Calculated properties

- Cs2KAu3C6 (C2/m): r²SCAN average nearest-neighbor distance around Cs (CN = 8) 3.393 angstrom, average nearest-neighbor distance around K (CN = 8) 3.224 angstrom
- As2 Nb3 P2 Ta1 (C2, no. 5), V_As⁰ defect (site 2 of 2), supercell of 32 atoms: mBEEF DOS near E_F (about ±0.4 eV) 0.363 states/eV per atom